Calculated properties

At the DFT-r2SCAN level, monoclinic Hg4ZnMgS6 in Cm shows an electron effective mass of 0.09 m_0.
At the DFT-r2SCAN level, monoclinic Bi4SnS7 in Cm (-3% [100] uniaxial strain) shows an electron effective mass of 0.24 m_0.
According to DFT (LDA), monoclinic Al4Ga2P3As3 in Pm (-1.5% (001) biaxial strain) has an electron effective mass of 0.33 m_0.
According to vdW-DF3-opt1, Bi2InS4Cl in C2/m has an electron effective mass of 0.25 m_0.